Simulation summary

Task: estimate the GGA-PBEsol result for Pb4CdS3Se2 [I4/mmm, no. 139].
Answer: bulk modulus 53 GPa

Task: estimate the r²SCAN result for InGaAl5As7 [R3m].
Answer: bulk modulus 72 GPa

Task: estimate the r²SCAN result for antifluorite Li2Se [Fm-3m].
Answer: bulk modulus 35 GPa

Q: What does PET-OMAD-S (machine-learned potential) give for ordered CdSi0.25Ge0.75N2 [P-4, no. 81]?
A: The bulk modulus is 160 GPa.

Q: What does PET-OMat-S (machine-learned potential) give for ScPd6Te [P4/mmm, no. 123]?
A: The bulk modulus is 134 GPa.

Q: What does r²SCAN give for CoMn7 [Fm-3m] (remark: not the ground state; doubtful)?
A: The bulk modulus is 309 GPa.

Q: What does PET-OMat-S (machine-learned potential) give for SmRhP [I41md]?
A: The bulk modulus is 128 GPa.

Task: estimate the PET-OMAD-S (machine-learned potential) result for Cu2HgPbS2Te2 [Fmm2, no. 42].
Answer: bulk modulus 54 GPa

Task: estimate the PET-OMat-S (machine-learned potential) result for YPdSi [P63/mmc, no. 194].
Answer: bulk modulus 90 GPa

Q: What does SG4 give for SrPbTe2 [P4/mmm, no. 123] (using the CaPbTe2 cell parameters)?
A: The bulk modulus is 54 GPa.

Q: What does PET-OMat-S (machine-learned potential) give for In3GaBP5 [R3m, no. 160]?
A: The bulk modulus is 67 GPa.

Task: estimate the DFT-LDA result for C16H22Br6F2N2Pb [P-1, no. 2].
Answer: bulk modulus 14 GPa